Calculated properties

With r²SCAN, we obtain for Mo (Im-3m) a density of states N(E) averaged over approximately EF ± 0.2 eV of 0.570 states/eV per atom and an average Fermi velocity of 8.379 10⁵ m/s. With LDA (VWN), we obtain for SrAuAs (P-6m2) (+2.4% biaxial strain in the (0001) plane) a density of states N(E) averaged over approximately EF ± 0.2 eV of 0.199 states/eV per atom and an average Fermi velocity of 3.692 10⁵ m/s. Calculations on CrB-type VB (Cmcm) with AM05 yield a density of states N(E) averaged over approximately EF ± 0.2 eV of 0.307 states/eV per atom and an average Fermi velocity of 4.023 10⁵ m/s. With PBEsol+SOC, we obtain for TaTiMoPd intermetallic (P4mm) (+4.5% shear strain between [100] and [001]) a density of states N(E) averaged over approximately EF ± 0.2 eV of 0.803 states/eV per atom and an average Fermi velocity of 3.226 10⁵ m/s. Calculations on the cobalt zirconium silicide Co2ZrSi2 (I4/mmm) (-3% uniaxial strain along [100]) with GGA-PBEsol yield a density of states N(E) averaged over approximately EF ± 0.2 eV of 0.479 states/eV per atom, a strain energy per atom of 9.530 meV per atom and a longitudinal stress in uniaxial tension (+) or compression (−) of -7.706 GPa. With GGA-PBEsol, we obtain for Rh2RuAl4 (R3m) (remark: doubtful: the average over energy may be far from the value at the Fermi level itself, and can even change the other way) a density of states N(E) averaged over approximately EF ± 0.2 eV of 0.609 states/eV per atom. With mBEEF, we obtain for W6TeS3 (Amm2) a density of states N(E) averaged over approximately EF ± 0.2 eV of 0.685 states/eV per atom. Calculations on WPd4 intermetallic (R-3m) with GGA-PBEsol yield a density of states N(E) averaged over approximately EF ± 0.2 eV of 1.128 states/eV per atom, a shear modulus (VRH average) of 50.59 GPa, a polycrystalline Young's modulus (Hill) of 141.2 GPa, a C11 of 310.7 GPa, a C12 of 242.5 GPa and a C13 of 130.2 GPa. With MS-B86bl, we obtain for Co4PdPt3 intermetallic (Cm) a density of states N(E) averaged over approximately EF ± 0.2 eV of 0.700 states/eV per atom, a spin polarization P close to the Fermi level of -62.38 % and a largest on-site spin moment of 2.108 μB. Calculations on the strontium lanthanum ruthenium germanide SrLaRu2Ge2 (P4mm) with OFR2 yield a density of states N(E) averaged over approximately EF ± 0.2 eV of 0.739 states/eV per atom. With r2SCAN+rVV10, we obtain for the platinum tungsten telluride PtWTe4 (R-3m) a density of states N(E) averaged over approximately EF ± 0.2 eV of 0.342 states/eV per atom. With PBEsol+SOC, we obtain for Au3Mg4 intermetallic (I4/mmm) (+3.6% biaxial strain in the (110) plane, other dimensions held) a density of states N(E) averaged over approximately EF ± 0.2 eV of 0.339 states/eV per atom. Calculations on V3S4Se2 (P3m1) with r2SCAN+D3(BJ) yield a density of states N(E) averaged over approximately EF ± 0.2 eV of 0.187 states/eV per atom, a spin polarization P close to the Fermi level of -29.02 % and a largest on-site spin moment of 1.021 μB. With SCAN+rVV10, we obtain for the barium oxide Ba4O3 (R-3m) (at 4 GPa) a density of states N(E) averaged over approximately EF ± 0.2 eV of 0.337 states/eV per atom. Calculations on the silver tin antimonide AgSnSb (P3m1) (+1% biaxial strain in the (0001) plane) with WC yield a density of states N(E) averaged over approximately EF ± 0.2 eV of 0.482 states/eV per atom and an average Fermi velocity of 8.408 10⁵ m/s. With SOGGA, we obtain for the scandium manganese cadmium carbide Sc2MnCdC (P4/mmm) (on the lattice of Sc2MnAuC) (remark: doubtful) a density of states N(E) averaged over approximately EF ± 0.2 eV of 0.664 states/eV per atom. With GGA-PBEsol, we obtain for LaNd2SnO (P4/mmm) a density of states N(E) averaged over approximately EF ± 0.2 eV of 2.519 states/eV per atom, a spin polarization P close to the Fermi level of 83.30 % and a largest on-site spin moment of 3.269 μB. Calculations on A15 Nb3Sb with AM05 yield a density of states N(E) averaged over approximately EF ± 0.2 eV of 0.584 states/eV per atom. With GGA-PBEsol, we obtain for the technetium copper fluoride TcCuF6 (R-3) (-1.5% biaxial strain in the (0001) plane) (remark: doubtful: the average over energy may be far from the value at the Fermi level itself, and can even change the other way) a density of states N(E) averaged over approximately EF ± 0.2 eV of 1.490 states/eV per atom. With r2SCAN-L, we obtain for Ru (Pm-3n) a density of states N(E) averaged over approximately EF ± 0.2 eV of 1.424 states/eV per atom. With mBEEF, we obtain for Y4PtGa3 (Imm2) (at 0.5 GPa) a density of states N(E) averaged over approximately EF ± 0.2 eV of 0.644 states/eV per atom. With GGA-PBEsol, we obtain for the lithium calcium ruthenium oxide LiCa2RuO6 (I4/m) (-0.8% uniaxial strain along [110]) a density of states N(E) averaged over approximately EF ± 0.2 eV of 0.445 states/eV per atom, a spin polarization P close to the Fermi level of 42.65 %, a largest on-site spin moment of 0.385 μB, a strain energy per atom of 0.251 meV per atom and a longitudinal stress in uniaxial tension (+) or compression (−) of -0.999 GPa. With r2SCAN+SOC, we obtain for Ta3TiC2Si2 (P3m1) a density of states N(E) averaged over approximately EF ± 0.2 eV of 0.360 states/eV per atom. With mTASK, we obtain for AlB2N2Sb (Imm2) (on the lattice of AlB2N2As) a density of states N(E) averaged over approximately EF ± 0.2 eV of 0.153 states/eV per atom. Calculations on Hf2Co3Ni4 intermetallic (C2/m) (-2.4% biaxial strain in the (010) plane) with GGA-PBEsol yield a density of states N(E) averaged over approximately EF ± 0.2 eV of 0.919 states/eV per atom, a spin polarization P close to the Fermi level of -21.22 %, a largest on-site spin moment of 0.895 μB, a strain energy per atom of 16.13 meV per atom and a mean in-plane stress (negative in compression) of -8.904 GPa. Calculations on the cesium silver fluoride CsAg3F6 (Cmmm) with r2SCAN+D3(BJ) yield a density of states N(E) averaged over approximately EF ± 0.2 eV of 0.402 states/eV per atom. With vdW-DF2, we obtain for the lanthanum iridium platinum silicide LaIrPtSi2 (P4/nmm) a density of states N(E) averaged over approximately EF ± 0.2 eV of 0.392 states/eV per atom. With GGA-PBEsol, we obtain for the yttrium cobalt boride YCo2B2 (I4/mmm) a density of states N(E) averaged over approximately EF ± 0.2 eV of 0.330 states/eV per atom. With r2SCAN+D3(BJ), we obtain for InPS2 (R-3m) a density of states N(E) averaged over approximately EF ± 0.2 eV of 0.232 states/eV per atom and an average Fermi velocity of 6.748 10⁵ m/s. Calculations on Ta2TiSiC4 (P3m1) with DFT-LDA yield a density of states N(E) averaged over approximately EF ± 0.2 eV of 0.474 states/eV per atom. With WC, we obtain for AgCu intermetallic (P4/mmm) (-2.25% uniaxial strain along [110], other dimensions held) a density of states N(E) averaged over approximately EF ± 0.2 eV of 0.284 states/eV per atom and an average Fermi velocity of 10.03 10⁵ m/s. With r²SCAN, we obtain for Hf3V3GeSi2 (P-62m) a density of states N(E) averaged over approximately EF ± 0.2 eV of 0.719 states/eV per atom, a spin polarization P close to the Fermi level of 11.04 %, a shear modulus (VRH average) of 103.1 GPa, a polycrystalline Young's modulus (Hill) of 250.7 GPa, a C11 of 273.4 GPa and a C12 of 67.76 GPa.